First-principles data

1. ordered Hf₂Pt₂Al₀.₅In₀.₅Sb (space group No. 82): r²SCAN strong-absorption edge at α = 10 × 10⁴ cm⁻¹ 1.958 eV, R at 589 nm 46.55 %, refractive index n (λ = 589 nm) 5.177, absorption index k at 589 nm 0.766, refractive index n (λ = 193 nm) 2.257, absorption index k at 193 nm 2.432
2. Cu₂AuTe₆ (space group No. 162): HSE06 cell volume per atom 24 Å3/atom
3. ordered Al₀.₅Ga₀.₅VO₄ (space group No. 2): r²SCAN (remark: doubtful) hole effective mass (harmonic mean over directions) 2.300 mₑ
4. CuZrF6 (space group I4/m): OFR2 (remark: doubtful: it includes the strain energy of another functional's geometry) formation enthalpy -2.9 eV atom⁻¹